Computed values

[HSE06] defect complex of an oxygen vacancy and an added selenium atom near the a-SiO₂/a-InGaZnO₄ heterointerface (model 2), z = 1.2 Å into amorphous InGaZnO₄, with z = 0 at interface 1 (remark: one site in one model): net spin moment (charge state 0) = 0.00 μB, length of the Se atom's shortest bond, to Zn (charge state 0) = 2.302 Å, intrinsic atomic orbital (IAO) charge of the Se atom (charge state 0) = -0.65 e
[HSE06] N vacancy in the near-interface region of a SiO₂/Si₃N₄ heterostructure, z = 6.2 Å into a-Si₃N₄ (z = 0 at interface 2), bonding neighbors: 3 Si (remark: one site in one model): net spin moment (charge state +3) = 0.00 μB, shortest distance across the vacancy, Si-Si (charge state +3) = 3.31 Å
[HSE06] substitutional defect Si_Se in an unsupported InSe sheet one monolayer thick (remark: such sites, shapes and spins missed their lab check): net spin moment (charge 0) = 0.0 μB, distance from the Si atom to its nearest neighbour, In (charge 0) = 2.48 Å, Bader charge of the Si atom (charge 0) = -0.44 e, net spin moment (charge -1) = 1 μB, distance from the Si atom to its nearest neighbour, In (charge -1) = 2.55 Å, Bader charge of the Si atom (charge -1) = -0.33 e
[HSE06] I_S point defect in suspended monolayer 1T-SnS₂ (remark: such sites, shapes and spins missed their lab check): net spin moment (charge +1) = 0.0 μB, distance from the I atom to its nearest neighbour, Sn (charge +1) = 3.08 Å, Bader charge of the I atom (charge +1) = -0.40 e, net spin moment (charge 0) = 1 μB, distance from the I atom to its nearest neighbour, Sn (charge 0) = 3.07 Å, Bader charge of the I atom (charge 0) = -0.41 e
[HSE06] O-deficient site (V_O) with added N close to the a-Al₂O₃/a-InGa₃Zn₂O₈ interface, z = 0.3 Å into amorphous InGa₃Zn₂O₈, with z = 0 at interface 1 (remark: one site in one model): net spin moment (charge state -1) = 0.00 μB, length of the N atom's shortest bond, to Ga (charge state -1) = 1.87 Å, intrinsic atomic orbital (IAO) charge of the N atom (charge state -1) = -1.22 e
[HSE06] a Si dangling bond (backed by three O) near the interface of SiO2 on Si0.75Ge0.25(001) strained to Si, 3.6 Å into the amorphous SiO2 from interface 2 (remark: one site in one model): net spin moment (charge state 0) = 1 μB, length of the Si atom's shortest bond, to O (charge state 0) = 1.62 Å, intrinsic atomic orbital (IAO) charge of the Si atom (charge state 0) = 1.40 e, largest Hirshfeld spin of one atom, on Si (charge state 0) = 0.70 μB
[HSE06] I on S's site in free-standing monolayer 2H-WS2 (remark: such sites, shapes and spins missed their lab check): net spin moment (charge +1) = 0.0 μB, distance from the I atom to its nearest neighbour, W (charge +1) = 2.75 Å, Bader charge of the I atom (charge +1) = -0.15 e, net spin moment (charge 0) = 1 μB, distance from the I atom to its nearest neighbour, W (charge 0) = 2.80 Å, Bader charge of the I atom (charge 0) = -0.23 e
[HSE06] interstitial C near the interface of SiO2 on 4H-SiC(11-20), 2.2 Å into the amorphous SiO2 from interface 1, bonded to 1 O + 1 Si at charge +2, bonded to 1 O + 2 Si at charge -2 (remark: one site in one model): net spin moment (charge state 0) = 0.00 μB, length of the C atom's shortest bond, to O (charge state 0) = 1.209 Å, intrinsic atomic orbital (IAO) charge of the C atom (charge state 0) = -0.17 e
[HSE06] an O vacancy with added H near the interface of SiO2 on the polar faces of GaN, 0.7 Å into the amorphous SiO2 from interface 1, the Ga face, (0001), of GaN against SiO2 (remark: one site in one model): net spin moment (charge state +1) = 0.00 μB, length of the H atom's shortest bond, to Si (charge state +1) = 1.6 Å, intrinsic atomic orbital (IAO) charge of the H atom (charge state +1) = -0.21 e
[HSE06] O-deficient site (V_O) with added S close to the a-Al₂O₃/a-InGaZnO₄ interface, z = 0.7 Å into amorphous InGaZnO₄, with z = 0 at interface 2 (remark: one site in one model): net spin moment (charge state +1) = 1 μB, length of the S atom's shortest bond, to Al (charge state +1) = 2.282 Å, intrinsic atomic orbital (IAO) charge of the S atom (charge state +1) = -0.18 e, largest Hirshfeld spin of one atom, on S (charge state +1) = 0.44 μB
[HSE06] B adatom on free-standing monolayer 2H-MoS₂ (remark: the same atoms are lower as another defect; such sites, shapes and spins missed their lab check): net spin moment (charge -1) = 2 μB, distance from the B atom to its nearest neighbour, S (charge -1) = 1.85 Å, height of the B atom above the sheet's outer atomic plane (charge -1) = 0.07 Å, Bader charge of the B atom (charge -1) = 1.22 e
[HSE06] oxygen vacancy (V_O) close to the interface between amorphous Al₂O₃ and amorphous In₃GaZn₂O₈, 1.1 Å from interface 1 in a-In₃GaZn₂O₈, coordinated by 1 Ga, 1 In and 1 Zn (remark: one site in one model): net spin moment (charge state +2) = 0.00 μB, shortest distance across the vacancy, Zn-In (charge state +2) = 3.51 Å
[HSE06] substitutional Cr on the B site (Cr_B) in freestanding monolayer h-BN (remark: such sites, shapes and spins missed their lab check): net spin moment (charge -1) = 4 μB, distance from the Cr atom to its nearest neighbour, N (charge -1) = 1.89 Å, Bader charge of the Cr atom (charge -1) = 1.21 e
[HSE06] Au_Mo defect in a free-standing 2H-MoTe₂ monolayer (remark: the spin is unsure; may be a broken-symmetry spin state; such sites, shapes and spins missed their lab check): net spin moment (charge +1) = 2 μB, net spin moment (charge 0) = 1 μB, net spin moment (charge -1) = 0.0 μB
[HSE06] vanadium on Hf's site beside a vacancy of S in free-standing monolayer 1T-HfS2 (remark: such sites, shapes and spins missed their lab check): net spin moment (charge 0) = 3 μB, distance from the V atom to its nearest neighbour, S (charge 0) = 2.42 Å, Bader charge of the V atom (charge 0) = 1.34 e
[HSE06] As on Ga's site near the interface of Al2O3 on As-terminated In0.5Ga0.5As(001), 2.2 Å into the In0.5Ga0.5As from interface 2, the lower As-terminated (001) face of In0.5Ga0.5As against Al2O3, at a site bonded to 4 As (remark: one site in one model): net spin moment (charge state 0) = 0.00 μB, length of the As atom's shortest bond, to As (charge state 0) = 2.477 Å, intrinsic atomic orbital (IAO) charge of the As atom (charge state 0) = 0.18 e